1. monoclinic yttrium hafnium zirconium nitride (Y₂HfZrN₄) (P2/m): DFT (PBEsol) (remark: doubtful) density of states within about 0.4 eV of the Fermi energy 0.263 states/eV per atom
2. hexagonal Ru-Ni-Cu compound RuNi₂Cu (P6̄m2), (112̄0) surface plane, film thickness 7.7 Å: DFT-LDA work function 4.94 eV
3. In₂Ga₄Te₃S₃, Sb_Te center (next to 1 Ga and 2 In) in a sheet, Sb doping level: 16.7%: vdW-DF-C09 (remark: doubtful) work function 5.37 eV
4. Zr-Co-Sn compound Zr₂Co₂Sn, (100)-oriented slab, film thickness ~11 Å, plane indexed on the ordered lattice: SOGGA work function 3.47 eV
5. tetragonal Ru-Pt-Ga compound Ru₂PtGa₃ (P4/mmm), (1 1 0) surface plane, film thickness 8.6 Å: PET-OMAD-S (machine-learned potential) surface formation energy 1.47 J/m^2
6. TiAu2Cu (P4/mmm), Hg substituting for Au, 1 in 16: r2SCAN meta-GGA ΔE_sub 0.61 eV
7. tetragonal Ti-Rh-Ga compound TiRh₅Ga₄ (P4/mmm): DFT (PBEsol) B0 212 GPa
8. zircon-type LuVO4 (I41/amd), Li substituting for V, 1 in 6: r2SCAN meta-GGA calculated electronic gap between occupied and empty levels 1.177 eV
9. rhombohedral Rh-Ni-Cu compound RhNiCu₂ (R3̄m): DFT (PBEsol) net spin moment 0.12 μB/atom
10. BaAu4As2 (C2/m), (100) surface, 4.0 Å film: r2SCAN meta-GGA work function 3.88 eV
11. Nb2CrFe3 (R-3m), neutral Cr-on-Nb antisite, 24-atom cell, from the pure elements: r2SCAN meta-GGA (remark: doubtful: the cells may be in different spin or electronic states, so their differences needn't come from the stated change) E_f -1.96 eV
12. AuSn3Sb (P21/c), (001) surface, 17.8 Å film: BEEF-vdW (remark: doubtful) density of states within about 0.2 eV of the Fermi energy 0.460 states/eV per atom
13. tetragonal hafnium germanide (Hf₂Ge) (I4/mcm): DFT-LDA density of states within about 0.4 eV of the Fermi energy 0.453 states/eV per atom
14. palladium (Pd), (3 1 1) surface plane, film thickness 8.2 Å: r2SCAN meta-GGA density of states within about 0.2 eV of the Fermi energy 1.980 states/eV per atom
15. Ti4Mn2Rh4Au2AlGa3 (Fmm2): r2SCAN meta-GGA atomic volume 14.2 Å³/atom
16. tetragonal Ti-Fe-Ga compound Ti₄Fe₅Ga (P4/mmm): DFT (PBEsol) B0 211 GPa